Computed values

CsNbN2 in I-42d by DFT (r2SCAN) => volume 21.2 Å³/atom